Computed values

vdW-DF-cx predicts that Ca₃YLu₂Ni₆ (Cmmm) has an electronic density of states near the Fermi level (within about 0.4 eV) of 0.617 states/eV per atom.

DFT-PBEsol gives GeMo₃C₃Sn (Amm2) an atomic volume of 15.5 Å^3/atom.

TASK gives PbB₂ZrSO₅ (P1) a m_e* of 1.72 m_0.

PET-OMAD-S (machine-learned potential) predicts that CdHg₃STe₃ (Amm2) (+1.6% (001) biaxial strain, out-of-plane dimension fixed) (remark: without LO-TO splitting) has an ω_max(Γ) of 208 cm-1.